Calculated properties

| compound | space group | system | method | ²⁷Al quadrupolar coupling constant [MHz] | net unpaired spin inside the atomic Voronoi polyhedron [electrons] |
|---|---|---|---|---|---|
| AlN | - | Li_Al, charge -1, spin 1/2, about C3v symmetry, nucleus: Al with 4 N at 1.82 to 1.92 Å, 3.77 Å from the atom with the most spin, mean of 6 alike | PBEsol on HSE06 geometries | -6.55 | 0.000 |
| alpha-Al2O3 | R-3c, No. 167 | Ni_i, charge +3, spin 1/2, about Ci symmetry, nucleus: Al with 6 O at 1.80 to 1.98 Å and 1 Ni at 2.28 Å, 2.28 Å from the atom with the most spin, mean of 2 alike | DD-PBE0 on HSE06 geometries | -1.03 | -0.002 |